Calculated properties

1. TaMoN2 (P-6m2): DFT-PBEsol cell volume per atom 10.2 Å³/atom